DFT results

Crystal	Symmetry	Functional	Longitudinal speed of sound in a polycrystal [km/s]	Transverse speed of sound in a polycrystal [km/s]	Elastic Debye temperature [K]
rhombohedral SmCsSe2	R-3m	PBEsol	3.103	1.673	173.4